First-principles data

PBEsol run on KNaLi2Be4Sb3P (Cm) (remark: doubtful) finished: static dielectric constant κ = 15.4
PBEsol run on cesium gold lithium arsenide Cs4AuLiAs2 (No. 12) (remark: doubtful) finished: static dielectric constant κ = 14.5
r²SCAN run on potassium tin fluoride KSnF3 (No. 11) finished: static dielectric constant κ = 9.8
SOGGA run on magnesium gallium selenide MgGa2Se4 (No. 111) (remark: doubtful) finished: static dielectric constant κ = 10.1